Calculated properties

With B2GP-PLYP-D3(BJ)//ωB97X-D3(BJ), we obtain for the gas-phase dissociative ionization e⁻ + SiH2(SMe2) → SiH(SMe2)⁺ + H + 2 e⁻ (remark: not checked against measurements) a thermodynamic threshold energy at 0 K of 9.39 eV.
With B2GP-PLYP-D3(BJ)//ωB97X-D3(BJ), we obtain for dissociative electron ionisation of an isolated FeF2(CO) molecule giving neutral FeF(CO), F⁺ and 2 outgoing electrons (remark: not checked against measurements; spin-contaminated) a thermodynamic threshold energy at 0 K of 22.01 eV.